Simulation summary

| crystal | symmetry | method | result |
|---|---|---|---|
| TaRh9Sn2 | P4/mmm | r²SCAN | electrons per atom (filled shells, Sn 5p) 2.5; band centre from the Fermi level (filled shells, Sn 5p) -4.27 eV |
| PdZr2S4 | Fd-3m | r²SCAN | volume 20.9 Å³/atom |
| CePtSb | F-43m | r²SCAN+rVV10 | site moments (Ce) 0.91 μB |
| hexagonal Ta4AlGeC2 | P-6m2 | r²SCAN | nearest neighbours (Ta–C) 2.18 Å; nearest neighbours (Ta–Ge) 2.69 Å; nearest neighbours (Ta–Al) 2.85 Å |
| triclinic C17H16N2 | P-1 | r²SCAN+rVV10 | energy above hull 181 meV/atom; cohesive energy 5.08 eV/atom; density 1.30 g/cm³ |
| tetragonal Zr2IrPt3Si4 | P-4m2 | r²SCAN | states at Fermi level with spin-orbit coupling 0.16 per eV per atom; cohesive energy with spin-orbit coupling 6.17 eV/atom |
| monoclinic RbHC4O4Cl6 | C2/c | r²SCAN+rVV10 | gap slope with pressure -45.1 meV/GPa; theoretical gap slope with log volume 0.64 eV; theoretical least direct gap slope with log volume 0.57 eV; hydrostatic bulk modulus 14.1 GPa |
| Zr3Rh2AuZn3 | P-62m | r²SCAN | permittivity at 633 nm (ε1) 4.7; permittivity at 633 nm (ε2) 26 |